Computed values

wurtzite InSb, -1.5% isotropic strain within the (0001) plane | LDA | lowest q = 0 optical phonon frequency ν_opt (minus sign if imaginary): 27.76 1/cm
InGa3Se2S2 (P3m1), +3% uniaxial strain along [1-100], other dimensions held | MACE-MPA-0+D3(BJ) (machine-learned potential) | lowest q = 0 optical phonon frequency ν_opt (minus sign if imaginary): 23.85 1/cm
InScS3 (P63/mmc) | MACE-MPA-0 (machine-learned potential) | lowest q = 0 optical phonon frequency ν_opt (minus sign if imaginary): 40.49 1/cm
InAlN2 (P-6m2) | PET-OMat-S (machine-learned potential) | lowest q = 0 optical phonon frequency ν_opt (minus sign if imaginary): -339.2 1/cm
NbAg5Sn2 (Pmm2) | MACE-MPA-0 (machine-learned potential) | lowest q = 0 optical phonon frequency ν_opt (minus sign if imaginary): 35.23 1/cm
GeSi7 (P-43m), -1.2% biaxial strain in the (001) plane | Tersoff (force field) | lowest q = 0 optical phonon frequency ν_opt (minus sign if imaginary): 199.6 1/cm
YNiBi (F-43m), in the YPtBi lattice | PBEsol | lowest q = 0 optical phonon frequency ν_opt (minus sign if imaginary): 113.7 1/cm
In2Ga2Al3P7 (I-4m2) | SevenNet-l3i5 (machine-learned potential) | lowest q = 0 optical phonon frequency ν_opt (minus sign if imaginary): 53.71 1/cm
TiSSe, freestanding sheet | GFN1-xTB (tight binding) | lowest q = 0 optical phonon frequency ν_opt (minus sign if imaginary): 158.3 1/cm
SnSi4C5 (P3m1), +1.5% biaxial strain in the (11-20) plane | GFN1-xTB (tight binding) | lowest q = 0 optical phonon frequency ν_opt (minus sign if imaginary): 89.98 1/cm
Fe2Co3Ni3 (P-4m2) | PET-OMat-S (machine-learned potential) | lowest q = 0 optical phonon frequency ν_opt (minus sign if imaginary): 156.8 1/cm
SiO2 (P6_322), under 6 GPa | non-SCC DFTB (tight binding) | lowest q = 0 optical phonon frequency ν_opt (minus sign if imaginary): -53.12 1/cm